compound; symmetry; case; theory; remark; volume [Å³/atom]
tetragonal Pb2CuCdO4; #123; -; MACE-MPA-0 (machine-learned potential); -; 17.0
Ga3As2Sb; Imm2; -; revPBE+D3(BJ); -; 25.0
TaAl3; I4/mmm; -; PBEsol; -; 15.6
trigonal ordered Ta0.5Nb0.5P; #164; -; SevenNet-0 (machine-learned potential); -; 16.1
cubic Sr2RuBiO6; #225; -; LAK; not the ground state; 15.0
hexagonal VMnAlC; #187; -; MACE-MPA-0 (machine-learned potential); -; 11.6
Sn2Si4C5Ge; P3m1; +3.6% biaxial strain in the (10-10) plane; SevenNet-0 (machine-learned potential); -; 14.5
TaNbSb2; P1; Cm order; PET-OMAD-S (machine-learned potential); -; 20.7
monoclinic CdHg5Te6; #6; -; PBE; -; 36.7
rhombohedral ordered SrS0.25Se0.75; #166; uniaxial strain ε = +1% along [11-20]; PBE; -; 30.5
cubic Eu3Cu3Bi4; #220; -; PBE+U; -; 26.8
tetragonal ZnSc2SiO6; #87; -; LDA; -; 9.3